Simulation summary

[r2SCAN+rVV10] Zr-doped SrTiO3 perovskite (2 Zr replacing Ti per 8 f.u.), single quasi-random supercell, zero stress (remark: not checked against measurements): E_form from 0.75 perovskite-type SrTiO3 and 0.25 perovskite-type SrZrO3 = 68.3 meV per formula unit
[a mean-field microkinetic model on r2SCAN+rVV10//rev-vdW-DF2 (worse than guessing on published processes)] thermal ALD of NbSi2 on Si-terminated NbSi2(10-12) from NbH3Cp2, then Si2Cl6, then H2, doses: 10 Pa for 2 s then 100 Pa for 10 s then 100 Pa for 10 s, with 5 s purges (remark: this model missed its lab check; the model has no sink for the precursor's carbon, so any that stays limits growth; saturation is unsure, as dense layers rebuild the surface; no growth of NbSi2; that may be false, as this functional puts deposition too far uphill): net growth per cycle of niobium at a deposition temperature of 100 °C = 0.00 atoms/nm², net growth per cycle of silicon at a deposition temperature of 100 °C = 0.00 atoms/nm²